Simulation summary

r2SCAN+rVV10 gives a dilute Bi solute in hexagonal Sb2Te (space group P-3m1) (remark: it replaces Sb) a heat of solution at saturation of 0.07 eV and a change of volume of 3.9 Å³ per solute atom. r²SCAN predicts that the (010) monoclinic Ga<sub>2</sub>Ge<sub>2</sub>O<sub>7</sub> surface (space group No. 12) (outermost layer Ga, subsurface 2 O) has a filled surface states above valence top of 0.39 eV and a tensile surface stress averaged over directions of 0.6 N/m. r2SCAN with HSE06 band edges predicts that Sc on the Mg site (Sc<sub>Mg</sub>) in hexagonal LiMg<sub>4</sub>Os<sub>2</sub>H<sub>13</sub> (space group No. 194) (Wyckoff 4f, x = 1/3, y = 2/3, z = 0.55, equilibrium with the decomposition phases) (remark: further charges may be stable) has a formation energy with Fermi level in mid gap of -0.35 eV. r²SCAN predicts that the (100) surface of Y2Pt3CuSi4 (space group P-4m2) (ending in YPt2Si2 over YPtCuSi2) has a work function of 4.34 eV. r2SCAN+rVV10 with HSE06 band edges gives a N self-interstitial (N<sub>i</sub>) in tetragonal ThNI (space group No. 129) a transition level above valence band (-1/-3) of 3.35 eV and a transition level below conduction band (-1/-3) of 0.36 eV. r²SCAN predicts that the (010) surface of BaHf2F11 (space group Ibam) (ending in F over 2 F) has an outer atoms move out from slab middle (F) of 0.18 Å. PBE0 gives C on O's site next to Ge on In's site in bixbyite In2O3 (space group Ia-3) (remark: the host may rearrange around C_O–Ge_In(+7); C_O–Ge_In(+7) may not be converged; the host may rearrange around C_O–Ge_In(+5); C_O–Ge_In(+5) may not be converged) a transition level above valence band (+7/+5) of 1.24 eV. r²SCAN gives the (010) orthorhombic Cr<sub>2</sub>C surface (space group No. 60) (outermost layer C, subsurface 2 Cr) a work function of 4.22 eV. r²SCAN gives the (001) surface of PuSn2 (space group I41/amd) (ending in Sn over Pu) a work function of 3.49 eV. r2SCAN+rVV10 with HSE06 band edges predicts that F on the Te site (F<sub>Te</sub>) in trigonal Na<sub>14</sub>Mg<sub>2</sub>Te<sub>9</sub> (space group No. 147) (at (0.05, 0.69, 0.66), Wyckoff 6g, synthesis conditions most conducive to this defect) has a formation energy with Fermi level in mid gap of 1.31 eV. r²SCAN predicts that the (0001) hexagonal RuO<sub>3</sub> surface (space group No. 182) (outermost layer half a layer of O, subsurface Ru) has a surface energy of 0.60 J/m2. HSE06 gives the (10-14) rhombohedral Na<sub>2</sub>Hf(OH)<sub>6</sub> surface (space group No. 148) (outermost layer H, subsurface OH, NaOH and O, from the bulk band edges) an electron affinity of -0.12 eV. r²SCAN gives the (100) surface of Sc2TiO5 (space group Cmc21) (ending in Sc2TiO5 over Sc2TiO5, from the bulk band edges) an electron affinity of 2.76 eV. r2SCAN with HSE06 band edges gives F on the O site (F<sub>O</sub>) in orthorhombic Na<sub>2</sub>PdO<sub>2</sub> (space group No. 71) (in the growth limit that most favours this defect) a formation energy with Fermi level in mid gap of 2.27 eV. r2SCAN+U gives a neutral O vacancy in wolframite-type NiMoO4 (space group P2/c) (site 4g at 0.28 0.39 0.43, O-rich) a formation energy of 4.00 eV. r2SCAN with HSE06 band edges gives S on Zn's site in MgZn2S3 (space group Imm2) a unpaired electrons (charge +2) of 0.00, a unpaired electrons (charge +1) of 1, a unpaired electrons (charge 0) of 0.00, a unpaired electrons (charge -1) of 1 and a unpaired electrons (charge -2) of 0.00. r²SCAN gives the (001) surface of LaRuSi (space group P4/nmm) (ending in La over Si) an outer atoms move out from slab middle (La) of -0.09 Å. r2SCAN with HSE06 band edges gives Nb vacancy in Nb2Pd3Se8 (space group Pbam) a transition level above valence band (+1/0) of 0.52 eV, a transition level below conduction band (+1/0) of 0.49 eV, a transition level above valence band (0/-1) of 0.71 eV and a transition level below conduction band (0/-1) of 0.29 eV. r2SCAN with HSE06 band edges gives a Se vacancy defect (Vac<sub>Se</sub>) in tetragonal Ga<sub>2</sub>SiSe (space group No. 122) (remark: further charges may be stable) a zero phonon line (electron capture at charge +2) of 1.11 eV, a relaxation energy (electron capture at charge +2) of 0.21 eV, a mean phonon energy (electron capture at charge +2) of 13 meV, a lower bound on the Huang Rhys factor (electron capture at charge +2) of 16.2, a classical barrier to nonradiative capture (electron capture at charge +2) of 0.96 eV and an emission peak if radiative (electron capture at charge +2) of 0.90 eV. r2SCAN+rVV10 predicts that the (0001) hexagonal Ba<sub>3</sub>PN surface (space group No. 194) (outermost layer half a layer of N, subsurface Ba<sub>3</sub>P) has an outer atoms move out from slab middle (N) of 0.01 Å. r2SCAN+rVV10 with HSE06 band edges gives Sn on Si's site in Cd2SnSiAs4 (space group I-4) (in the growth that favours it most) a formation energy with Fermi level at valence band top (charge 0) of 0.14 eV. r2SCAN with HSE06 band edges predicts that a Cu interstitial defect (Cu<sub>i</sub>) in antifluorite Na<sub>2</sub>S has a unpaired electrons (charge +2) of 1, a unpaired electrons (charge +1) of 0.00 and a unpaired electrons (charge -1) of 0.00. r2SCAN+rVV10 gives the (021) surface of SrAl2SiS6 (space group C2/c) (ending in Al over AlS4, from the bulk band edges) an ionization energy of 6.53 eV. r²SCAN gives the (101) tetragonal Ca<sub>2</sub>Ir<sub>3</sub>PdGa<sub>4</sub> surface (space group No. 115) (outermost layer PdGa, subsurface IrGa and, on the other side, outermost layer 2 Ca, subsurface IrGa) a mean surface energy of 1.35 J/m² and a mean tensile surface stress averaged over directions of 0.8 N/m.